Formula  Symmetry  Method  Lattice parameter a [Å]  Lattice parameter c [Å]  expt.
BaPtSb  P-6m2  r²SCAN  4.563  4.964  a = 4.535, c = 4.884 Å (ordered AlB2 type)